Computed values

According to DFT-r2SCAN, Sn2Cu2Y (P4/nmm) has an atomic volume of 20.3 A^3/atom.
At the r2SCAN+DMFT at 600 K with a fixed double counting level, CoHfGe (Pnma) shows a relative change in resistivity for a tenfold reduction in the assumed scattering rate of 73 %.
At the PBE0 level, In2Sc4O9 (P-3c1) shows a computed E_gap of 6.20 eV.
At the DFT-PBEsol level, the (310) facet of CuLa4 (I4/m) shows a surface formation energy of 0.82 J m⁻².
At the DFT-r2SCAN level, the (101) facet of PbBe2SiAs4 (I-4) shows a surface formation energy of 0.79 J m⁻².
At the r2SCAN+rVV10 level, VBa4N4 (P-1) shows a ρ of 5.47 g/cm3, an energy above the lowest-energy combination of other phases of 23 meV atom⁻¹ and an E_coh per atom of 4.77 eV per atom.
At the r2SCAN+DMFT at 600 K with a fixed double counting, paramagnetic, with an assumed rate for phonons level, Co5Mn6Ge (Cmmm) shows a DMFT resistivity at 600 K of 142 micro-ohm cm and a paramagnetic DMFT Seebeck coefficient at 600 K of 3 uV/K.
According to r2SCAN+U, NiTi2O10P2 (P21/c) has a thermal-conductivity-weighted median phonon mean free path Λ50 at room temperature (Boltzmann transport, r2SCAN with Hubbard U) of 37.8 nm and a relative weight of four-phonon processes in the scattering of heat-conducting phonons at room temperature (r2SCAN+U Boltzmann transport) of 8.8 %.
According to a calculation of effective masses (r2SCAN on HSE06's structure, without spin-orbit coupling), InI2 (Pnna) has a VB1–VB2 splitting at the VBM of 0.12 eV.
At the r2SCAN+rVV10 level, GaSbS4 (P2/m) shows a ΔHf of -0.38 eV per atom.
According to r2SCAN+rVV10, SrHfN2 (P4/nmm) has a total magnetic moment per atom of 0.00 Bohr magnetons per atom.
At the r2SCAN+U level, MgCr2O4 (Fd-3m) shows a thermal-conductivity-weighted median phonon mean free path Λ50 at room temperature (Boltzmann transport, r2SCAN with Hubbard U) of 249.6 nm and a relative weight of four-phonon processes in the scattering of heat-conducting phonons at room temperature (r2SCAN+U Boltzmann transport) of 3.0 %.